| Crystal | Space group | Functional | Threshold energy for strong absorption (10 per micrometer) [eV] | Reflectivity at 589 nm [%] | Refractive index at a wavelength of 589 nm | Imaginary part of the refractive index at 589 nm | Refractive index at a wavelength of 193 nm | Imaginary part of the refractive index at 193 nm |
|---|---|---|---|---|---|---|---|---|
| In3Al5PAs7 | Pm, #6 | HSE06 hybrid DFT | 2.901 | 29.26 | 3.356 | 0.036 | 1.629 | 2.771 |